{"formula": "ZnSi7As2", "sg": "I-4m2", "xc": "r²SCAN with independent particles and HSE06's gap, at long wavelengths", "zero-frequency birefringence at the independent-particle level": 0.026, "static refractive index in the independent-particle approximation": 3.31}
{"formula": "Dy9S8F11", "sg": "Imm2", "xc": "r²SCAN+rVV10", "shear modulus of elasticity [GPa]": 65, "Young's modulus (Y) [GPa]": 166}
{"formula": "MoWTe2Se2", "sg": "P-6m2", "xc": "a fit to the RPA's screening (on r²SCAN's bands)", "range-separation parameter [Å⁻¹]": 1.33}
{"formula": "NaGe3N4", "sg": "Pbca", "xc": "r²SCAN+rVV10", "cell volume per atom [Å³ per atom]": 13}
{"formula": "Na2PbNiO4", "sg": "C2/c", "case": "temperature: 300", "xc": "r²SCAN+U", "relative weight of four-phonon processes in the scattering of heat-conducting phonons at 300 K (r2SCAN+U Boltzmann transport) [%]": 10.6, "MFP above which phonons contribute half of κL at 300 K from the Boltzmann transport equation with r²SCAN+U [nm]": 45.6}
{"formula": "(NH4)2K10NaZn6RhF28", "sg": "P1", "xc": "HSE06", "computed direct band gap [eV]": 4.59, "bandgap calculated with spin–orbit coupling (SOC) [eV]": 4.50}
{"formula": "Ru4La5P4O6", "sg": "I4/mmm", "xc": "r2SCAN", "D_calc [g/cm3]": 6.56, "E_compound − E_competing phases [meV atom⁻¹]": 49, "cohesive energy per atom [eV/atom]": 6.40, "DOS at EF [per eV per atom]": 0.23}
{"formula": "Ti2PbBaO6", "sg": "I4mm", "xc": "r²SCANh, of the electrons alone, at long wavelengths", "birefringence δ": 0.091, "n": 2.322}